DFT results

hydroxylated monoclinic HfO$_2$(-111) surface (2.3 terminal OH/nm², 2.3 bridging OH/nm²), surface Hf atom (bonded to 7 O; 1.8 Å below the adsorbate-free surface's top heavy atom) beside reacted EtCOOH (split into C3H5O2 (on Hf) and H (on O)), adsorption density 0.76 nm⁻²; PBEsol ΔSCF on r2SCAN+rVV10 geometries (remark: its lab check passed, but had no case like this; its calibration, in a metal, may not carry over; other products may be lower; less sure for a transition metal in a compound); Hf 4f7/2 core-electron binding energy (CEBE) from the adsorbate-free substrate's vacuum level on a scale anchored to one measured line: 21.13 eV